First-principles data

When BaW2O6 (Cmcm) is calculated with HSE06, the density is 7.95 g/cm³ and the energy above competing phases is 80 meV/atom.
When AgIn2AsS2 (Cm) is calculated with r2SCAN+rVV10, the density is 5.15 g/cm³, the energy above competing phases is 52 meV/atom and the cohesive energy is 3.41 eV/atom.
We ran r2SCAN on Ga4GeSb2Te (I-42m) and found that its density is 5.42 g/cm³, its energy above competing phases is 5 meV/atom and its cohesive energy is 3.06 eV/atom.
We ran r2SCAN on VMn2B4 (Immm) and found that its density is 5.94 g/cm³, its energy above competing phases is -13 meV/atom, its cohesive energy is 5.76 eV/atom and its states at Fermi level is 0.25 per eV per atom.
We ran r2SCAN on Nb2VC3 (C2/m) and found that its density is 7.12 g/cm³, its energy above competing phases is 75 meV/atom, its cohesive energy is 7.29 eV/atom and its states at Fermi level is 0.34 per eV per atom.
We ran r2SCAN on CdAlSbTe (Pmm2) and found that its density is 5.01 g/cm³, its energy above competing phases is 67 meV/atom and its cohesive energy is 2.72 eV/atom.
When Ge5Te6 (C2/c) is calculated with r2SCAN, the density is 5.34 g/cm³, the energy above competing phases is 53 meV/atom and the cohesive energy is 3.01 eV/atom.
When Ti5O2 (C2/c) is calculated with r2SCAN, the density is 4.98 g/cm³, the energy above competing phases is 15 meV/atom, the cohesive energy is 5.87 eV/atom and the states at Fermi level is 0.39 per eV per atom.
We ran r2SCAN on Zr4NiZn (I422) and found that its density is 7.08 g/cm³, its energy above competing phases is 41 meV/atom, its cohesive energy is 5.03 eV/atom and its states at Fermi level is 1.14 per eV per atom.
When scheelite-type zirconium silicate is calculated with r2SCAN+rVV10, the density is 5.18 g/cm³, the energy above competing phases is 54 meV/atom and the cohesive energy is 7.12 eV/atom. Experimentally, it has a density of 5.19 g/cm³ (scheelite type).
When calcium iridate (CaIrO3) (Cmcm) is calculated with r2SCAN, the density is 8.24 g/cm³, the energy above competing phases is -2 meV/atom, the cohesive energy is 5.45 eV/atom and the states at Fermi level is 0.24 per eV per atom.
We ran r2SCAN+rVV10 on Ta2NbSe2S4 (Cm) and found that its density is 6.60 g/cm³, its energy above competing phases is 12 meV/atom, its cohesive energy is 5.67 eV/atom and its states at Fermi level is 0.22 per eV per atom.
We ran r2SCAN on HgGa2Se3 (P21/m) and found that its density is 4.99 g/cm³, its energy above competing phases is 57 meV/atom and its cohesive energy is 2.82 eV/atom.
We ran r2SCAN on ErCo2Si2 (I4/mmm) and found that its density is 8.01 g/cm³, its energy above competing phases is -94 meV/atom and its states at Fermi level is 0.41 per eV per atom.
We ran r2SCAN on MnZr4(PO4)6 (R-3) and found that its density is 3.30 g/cm³, its energy above competing phases is 3 meV/atom and its cohesive energy is 6.17 eV/atom.
When ordered Ta0.5Nb0.5O2 (C2/m) is calculated with r2SCAN, the density is 6.90 g/cm³, the energy above competing phases is 58 meV/atom and the cohesive energy is 7.11 eV/atom.
When YSc2S3 (P-3m1) is calculated with r2SCAN, the density is 4.05 g/cm³, the energy above competing phases is 22 meV/atom, the cohesive energy is 5.64 eV/atom and the states at Fermi level is 0.49 per eV per atom.
We ran r2SCAN on ThB12 (Fm-3m) and found that its density is 5.48 g/cm³, its energy above competing phases is 27 meV/atom, its cohesive energy is 6.43 eV/atom and its states at Fermi level is 0.12 per eV per atom.
We ran r2SCAN on Y2SiSe (I41/amd) and found that its density is 4.79 g/cm³, its energy above competing phases is 11 meV/atom, its cohesive energy is 5.40 eV/atom and its states at Fermi level is 0.13 per eV per atom.
We ran r2SCAN on K4Hf5O12 (P-3m1) and found that its density is 6.85 g/cm³, its energy above competing phases is -21 meV/atom and its cohesive energy is 6.54 eV/atom.
When Tl2Pd3Se4 (Fmmm) is calculated with r2SCAN, the density is 7.80 g/cm³, the energy above competing phases is 6 meV/atom and the cohesive energy is 3.39 eV/atom.
We ran r2SCAN+rVV10 on Lu4AgHg3 (I4/mmm) and found that its density is 12.79 g/cm³, its energy above competing phases is -1 meV/atom, its cohesive energy is 3.47 eV/atom and its states at Fermi level is 0.53 per eV per atom.
We ran r2SCAN+rVV10 on Ag2GaAlS4 (I-4) and found that its density is 4.34 g/cm³, its energy above competing phases is 1 meV/atom and its cohesive energy is 3.94 eV/atom.
When Zr12Tl3Sn (Im-3m) is calculated with r2SCAN, the density is 8.49 g/cm³, the energy above competing phases is 17 meV/atom, the cohesive energy is 5.08 eV/atom and the states at Fermi level is 0.64 per eV per atom.